DFT results

c-silicon, Sn_Si–H_i complex, charge +1, Cs symmetry, local vibrational mode: the highest of 2, mainly a stretch of Si-H | HSE06 at r2SCAN's lattice (remark: rough, as the stretch pulls hard on its neighbours) | harmonic wavenumber (64-site cell, one k-point): 2101 cm-1
amorphous SiO2 with 4.1 OH per nm², band of the O-H stretch of hydrogen-bonded OH bonded to Si (the higher in wavenumber of 2 such; 2 modes per cell), 1.5 nm² cell | rev-vdW-DF2 (remark: such values missed their lab check in r2SCAN+rVV10; one small patch, and a learned potential made the glass) | harmonic wavenumber (intensity-weighted mean): 3450 cm-1